DFT results

Q: What does RPBE give for LaTaO4 [P-4m2]?
A: The formation energy is -2.73 eV/atom.